First-principles data

HfO2(-111) (monoclinic, hydroxylated, 2.3 terminal OH nm⁻² + 2.3 bridging OH nm⁻²), C atom (in C6H19N3OTa; bonded to 3 H and N; one of 6 alike) of the adsorbed product of the step O-Ta(NMe2)4* + H2O → O-Ta(NMe2)3(OH)* + HNMe2 (earlier: Ta(NMe2)5 binds at O-H and loses NMe2 as HNMe2), coverage 0.76 per nm²
functional: r2SCAN ΔSCF on r2SCAN+rVV10 geometries
remark: not checked against measurements; the product may have lower forms
core-level C 1s binding-energy shift (relative to C bonded to 3 H and N in gaseous Ta(NMe2)5): -0.18 eV
initial-state part of the C 1s shift (relative to C bonded to 3 H and N in gaseous Ta(NMe2)5): 0.71 eV
final-state (screening) part of the C 1s shift (relative to C bonded to 3 H and N in gaseous Ta(NMe2)5): -0.89 eV

bare Si(100) p(2×2) surface with tilted dimers, C atom (in C6H7; bonded to H and 2 C; one of 4 alike) of reacted Pt(MeCp)Me3 (split into C8H13Pt (on Si) and CH3 (on Si)), coverage 0.85 per nm²
functional: r2SCAN ΔSCF on r2SCAN+rVV10 geometries
remark: not checked against measurements; other products may be lower; less sure, as electrons probably drifted into a level that the hole pulls down
core-level C 1s binding-energy shift (relative to C bonded to H, 2 C and Pt in gaseous Pt(MeCp)Me3, a mean over 4 such atoms): -0.76 eV
final-state (screening) part of the C 1s shift (relative to C bonded to H, 2 C and Pt in gaseous Pt(MeCp)Me3, a mean over 4 such atoms): -1.65 eV